Simulation summary

| compound | method | result |
|---|---|---|
| As substituting for Ge in the amorphous Ti0.50(Si,Ge)0.50 contact film on Si0.5Ge0.5 (site 17 with 5 Ti, 1 Ge and 3 Si neighbors, wide sample 3) | a tunnelling model on r²SCAN (VASP, unrelaxed) | log₁₀[ρc/(Ω cm²)] -8.99 |
| a Σ3(112) grain boundary in Rh with B in hole 1 | PET-MAD (a learned potential) | segregation energy normalized by the number of defects -0.843 eV; grain boundary energy 0.0912 J m⁻²; GB excess volume 0.405 Å |
| oxygen on Zn_ML/Ru(0001) | HSE06 (our DFT code) | E_ads(O) at 1/4 ML -1.72 eV; energy of adsorption of additional oxygen from 1/4 up to 1/2 monolayer coverage -1.23 eV; E_ads(O) from 1/2 to 1 ML 0.987 eV; ΔΦ at 1/4 ML 0.72 eV |
| a Σ9(114) grain boundary in Cu | PET-MAD (a learned potential, grain ang: 22, relaxed ang: 16) | grain boundary energy 0.667 J m⁻²; GB excess volume 0.125 Å |
| Ru grain boundary on (10-11) with interstitial hole 1 occupied by O | r2SCAN | segregation energy normalized by the number of defects -1.28 eV; grain boundary energy -0.986 J m⁻²; GB excess volume 0.598 Å; area-specific resistance 0.8275 fΩ m² |
| As hopping along O-Si⁴⁺-NH(for O) at a Si(111)/SiO2 interface, model D (around 24: Si-O-Si 145° and 134°) | PET-MAD (a learned potential) | formation energy with the atom's chemical potential taken in crystalline Si 4.12 eV; E_final − E_initial for the jump 0.554 eV |
| Cu Σ3(111) grain boundary (structure 2, 12-fold supercell) with O at interstitial site 1 | r2SCAN | segregation energy normalized by the number of defects -0.264 eV; grain boundary energy 0.0226 J m⁻²; GB excess volume 0.0412 Å; area-specific resistance 0.2262 fΩ m² |
| P for Si in plane 3 (site 1, with 1 Ge and 3 Si as neighbours) at a contact of amorphous Ti0.50(Si,Ge)0.50 on Si0.5Ge0.5, wide sample 10 | r²SCAN (VASP, unrelaxed) | E_seg relative to the bulk -0.715 eV; electron injection barrier shift -0.341 eV |
| In for Si in plane 3 (site 2, with 4 Si as neighbours) at a contact of amorphous Ti0.50Si0.50 on Si, sample 3 | PET-MAD (a learned potential, unrelaxed) | E_seg relative to the bulk -0.651 eV |
| one P atom moving from O to O past Ge (in place of Si⁴⁺) at the interface between (001) silicon and SiO2 (model A, Si-O-Si angles of 148° and 148° around site 28) | PET-MAD (a learned potential) | E_final − E_initial for the jump 0.0287 eV; migration energy barrier 1.22 eV |
| a Σ13(510) grain boundary in Cu with S in hole 1 and its roomy atom taken out and its tight atom taken out | PET-MAD (a learned potential, grain ang: 16, relaxed ang: 12) | segregation energy normalized by the number of defects -0.757 eV; GB excess volume 0.991 Å |
| substitutional boron impurity at the amorphous-Ti0.50Si0.50-on-Si contact (sample 11, atomic plane 2, Si site 1, first shell of 1 Ti and 4 Si) | a tunnelling model on r²SCAN (our DFT code, on VASP's structure) | log₁₀[ρc/(Ω cm²)] -8.91 |